Simulation summary

Within PBEsol, the Zn_{Ge} defect in monoclinic TiVSiGe (space group Pm) (under -0.8% of biaxial strain in the (010) plane (on the ordered crystal's own axes), 1 in 6) is found to have a ΔE_sub of 0.35 eV.

Within LDA, the Sr_{Ba} defect in orthorhombic BaPbZr₂O₆ (space group Pmm2) (1 in 4) (remark: doubtful: it includes the strain energy of another functional's geometry) is found to have a ΔE_sub of 0.16 eV.

Within LDA, the Hf_{Ta} defect in orthorhombic TaNbO₅ (space group Pmc2₁) (1 in 4) (remark: doubtful: it includes the strain energy of another functional's geometry) is found to have a ΔE_sub of 1.05 eV.

The Al_{Co} defect in cubic Be₂MnCo (space group Fm3̄m) (1 in 8) was studied in PBEsol, where its ΔE_sub equals 0.64 eV.

The Au_{Zn} defect in rhombohedral ScZnInO₄ (space group R3m) (1 in 4) was studied in PBE (remark: doubtful: it includes the strain energy of another functional's geometry), where its ΔE_sub equals 4.52 eV.

The In_{Ag} defect in rhombohedral AgLi₅AlSn (space group R3m) (1 in 4) was studied in PBE+D3(BJ) (remark: doubtful: it includes the strain energy of another functional's geometry), where its ΔE_sub equals -0.11 eV.

The S_{Te} defect (next to 3 Bi) in a sheet of GeBi₂Te₄ (1 in 16) was studied in PET-OMat-S (machine-learned potential), where its ΔE_sub equals -0.11 eV.

The Sc_{Ba} defect in trigonal Cs₂BaHfS₄ (space group P3̄m1) (1 in 4) was studied in SevenNet-l3i5 (machine-learned potential), where its ΔE_sub equals -2.01 eV.

Within optB88-vdW, Mg substituting for Bi (site 1 of 2) in Bi2GaAlO6 (space group R3) (1 in 8) (remark: doubtful: it includes the strain energy of another functional's geometry) is found to have a ΔE_sub of -1.66 eV.

Si substituting for B in WB4 (space group Immm) (under +1.5% of biaxial strain in the (001) plane, 1 in 32) was studied in r2SCAN+SOC (remark: doubtful: it includes the strain energy of another functional's geometry), where its ΔE_sub equals 1.21 eV.

In substituting for Si (10-fold site) in PdCuSi2Ge2 (space group R3m) (1 in 8) was studied in PET-MAD-S 1.6 (machine-learned potential), where its ΔE_sub equals -0.57 eV.

Within vdW-DF-cx, the Cl_{S} defect in hexagonal ordered GaSe₀.₅S₀.₅ (space group P6̄m2) (1 in 8) (remark: doubtful: it includes the strain energy of another functional's geometry) is found to have a ΔE_sub of 0.89 eV.

Within PBE, the Nb_{Mo} defect in hexagonal TaMoS₄ (space group P6̄m2) (under -1.2% of biaxial strain in the (0001) plane, 1 in 4) (remark: doubtful: it includes the strain energy of another functional's geometry) is found to have a ΔE_sub of -0.38 eV.

The C_{N} defect (site 5 of 6) in trigonal GaAl₂N₃ (space group P3m1) (1 in 24) was studied in SevenNet-l3i5 (machine-learned potential), where its ΔE_sub equals 3.38 eV.

The Sn_{Al} defect in rhombohedral ScZnAlO₄ (space group R3m) (1 in 4) was studied in PBEsol, where its ΔE_sub equals 5.63 eV.

Al substituting for Zn in ZnSb2O4 (space group P42/mbc) (1 in 4) was studied in r2SCAN+rVV10, where its ΔE_sub equals -2.97 eV.